{"formula": "calcite CaCO3", "sg": "R-3c", "case": "+0.75% shear strain between [1-100] and [0001]", "xc": "DFT (PBE)", "strain energy per atom [meV/atom]": 0.069, "shear stress [GPa]": 0.236}
{"formula": "Ga2AsSb", "sg": "P3m1", "xc": "DFT (PBE)", "bulk modulus B0 [GPa]": 51}
{"formula": "As2Br2ClI3", "case": "sheet", "xc": "PBE+D3", "ΔEf [eV atom⁻¹]": -0.51}
{"formula": "HfW2TaSi4", "sg": "Pm", "xc": "PET-OMat-S (machine-learned potential)", "ΔEf [eV atom⁻¹]": -0.28}
{"formula": "MnCoNi6", "sg": "Pmm2", "case": "+4.5% uniaxial strain along [001], other dimensions held", "xc": "PET-OMat-S (machine-learned potential)", "strain energy per atom [meV/atom]": 18.93, "axial stress under uniaxial loading (tensile positive) [GPa]": 11.65}
{"formula": "rutile TiO2", "sg": "P4_2/mnm", "case": "-1% strain applied along the [001] axis", "xc": "HSEsol", "computed direct band gap [eV]": 3.296, "expt.": "unstrained TiO2 (rutile, P42/mnm): smallest direct gap = 3.2 eV"}
{"formula": "CdHg5S6", "sg": "C2", "xc": "DFT-LDA", "remark": "doubtful: it relaxed to a cell whose proportions differ from the given one's by over 8%", "harmonic mean of the directional hole effective masses [m₀]": 0.529}
{"formula": "In3P2As", "sg": "Cc", "xc": "GFN1-xTB (tight binding)", "average volume per atom [Å³ per atom]": 27.0}